MS2 predicts that Te_{As} in a sheet of As (1 out of 32) has a largest spin moment on one atom of 0.167 μB.
DFT-PBE predicts that neutral V_{As} in SC16 AlAs (supercell of 32 atoms) has a largest spin moment on one atom of 0.044 μB.